Zr₂CaN₃ [No. 71] / r2SCAN meta-GGA / magnitude of e²qQ/h at the Zr site: 31.5 MHz / maximum zirconium nuclear quadrupole resonance (NQR) frequency: 9.32 MHz
InAu₃Mg₂La₃ [No. 38] / r2SCAN meta-GGA / ΔE_f: -0.78 eV atom⁻¹
In₄Zn₂Sc₃ [No. 12] / r2SCAN meta-GGA / Sc 3d contribution to N(E_F) in states per eV per Sc atom: 0.96 / Zn 3d contribution to N(E_F) in states per eV per Zn atom: 0.011 / In 5s contribution to N(E_F) in states per eV per In atom: 0.014 / In 5p contribution to N(E_F) in states per eV per In atom: 0.24
C₁₈H₁₄CuN₈ [No. 2] / r2SCAN+rVV10 / N_V (300 K): 7.1e+20 cm^-3 / E(VB) − E(VB−1) in the spin channel of the valence-band maximum: 0.17 eV / absolute energy difference between the majority- and minority-spin VBMs: 0.16 eV
Sn₇Ru₂Ba₃ [No. 65] / r2SCAN meta-GGA / interband part of Im ε(ω) at a photon energy of 3 eV: 12 / interband part of Im ε(ω) at a photon energy of 5 eV: 6.8
Ir₂RhFe₅ [No. 139] / r2SCAN meta-GGA / average atomic basin volume of iron from Bader analysis: 10.5 Å^3 / average atomic basin volume of rhodium from Bader analysis: 16.1 Å^3 / average atomic basin volume of iridium from Bader analysis: 18.4 Å^3
MgCuIn2 [P4mm] / r2SCAN meta-GGA / mean Bader charge on magnesium atoms: 1.48 e / mean Bader charge on copper atoms: -1.13 e / mean Bader charge on indium atoms: -0.18 e
V₂Sr₂BaO₈ [No. 166] / r2SCAN meta-GGA / conduction-band effective mass: 2.90 mₑ
Hf4RuRh3 [I4/mmm] / r2SCAN meta-GGA / average atomic basin volume of hafnium from Bader analysis: 13.2 Å^3 / average atomic basin volume of ruthenium from Bader analysis: 21.2 Å^3 / average atomic basin volume of rhodium from Bader analysis: 21.0 Å^3
HfCe₃K₄S₈ [No. 166] / r2SCAN+rVV10 / plasma energy: 1.43 eV / √⟨v_F²⟩: 2.24 ×10⁵ m/s / resistivity–mean free path product (ρλ): 55.4 ×10⁻¹⁶ Ω m² / lowest free-carrier plasma energy: 1.17 eV / largest principal plasma frequency: 1.55 eV / ρ_0λ along the best axis: 47.7 ×10⁻¹⁶ Ω m²
Rh₂BaAsP [No. 107] / r2SCAN meta-GGA / modulus of rigidity (G): 45.8 GPa / modulus of elasticity: 117 GPa / Poisson's ratio: 0.28 / mass density: 7.23 g/cm³ / B: 86.3 GPa / universal elastic anisotropy (A_U): 0.65
Au₅Ag₂Ge₂ [No. 2] / r2SCAN meta-GGA / average atomic basin volume of silver from Bader analysis: 17.4 Å^3 / average atomic basin volume of gold from Bader analysis: 19.5 Å^3 / average atomic basin volume of germanium from Bader analysis: 15.8 Å^3
InZnPtZr [No. 216] / r2SCAN meta-GGA / plasma energy: 5.02 eV / √⟨v_F²⟩: 7.13 ×10⁵ m/s / resistivity–mean free path product (ρλ): 14.1 ×10⁻¹⁶ Ω m²
PuNpN₃ [No. 12] / r2SCAN meta-GGA / calculated SOC-corrected band gap: 0.00 eV
BaRhIn [P21/c] / r2SCAN meta-GGA / ΔE_f: -0.51 eV atom⁻¹
Ru₅FeTa₂B₂ [No. 127], 99Ru Mössbauer resonance / r2SCAN meta-GGA / average isomer shift relative to Ru metal: -0.14 mm/s
SnRbGeTe₃ [No. 63] / r2SCAN+rVV10 / principal component of the electric field gradient at the rubidium site: -1.64 ×10²¹ V/m² / η of the EFG at Rb: 0.59 / magnitude of e²qQ/h at the Rb site: 5.29 MHz / maximum rubidium nuclear quadrupole resonance (NQR) frequency: 2.80 MHz / principal component of the electric field gradient at the tin site: -4.70 ×10²¹ V/m² / η of the EFG at Sn: 0.20
SnY₄PS₂ [No. 10] / r2SCAN meta-GGA / bare intraband plasma frequency ħω_p: 3.62 eV / minimum unscreened ħω_p over polarizations: 3.57 eV / ħω of the lowest plasmon: 16.17 eV / solar absorptance of an opaque sample: 62 % / visible light transmittance of a 10 nm film: 48 % / width of the hyperbolic region: 0.00 eV
NbLaPO [No. 129] / r2SCAN meta-GGA / interband part of Im ε(ω) at a photon energy of 3 eV: 7.9 / interband part of Im ε(ω) at a photon energy of 5 eV: 11
Ru₂Zr [No. 227] / r2SCAN meta-GGA / mean interband ε″ (800–2500 nm): 84
RuErBa₂O₆ [No. 225] / r2SCAN meta-GGA / E(VB) − E(VB−1) in the spin channel of the valence-band maximum: 0.28 eV
Cu₂KH₃Se₂O₁₀ [No. 12] / r2SCAN+U / magnetization M: 0.11 μB/atom
K2PtCl6-type rubidium hexachlorohafnate / HSE06 hybrid DFT / calculated direct band gap: 5.41 eV / calculated SOC-corrected band gap: 5.31 eV / calculated SOC-corrected minimum direct gap: 5.31 eV
GaIr₅Ti₄ [No. 123] / r2SCAN meta-GGA / number of electrons in occupied 3d states per Ti atom: 2.8 / titanium 3d band centre (filled states only, Fermi level at zero): -2.88 eV / number of electrons in occupied 5d states per Ir atom: 8.0 / iridium 5d band centre (filled states only, Fermi level at zero): -3.56 eV / number of electrons in occupied 4s states per Ga atom: 1.0 / gallium 4s band centre (filled states only, Fermi level at zero): -8.27 eV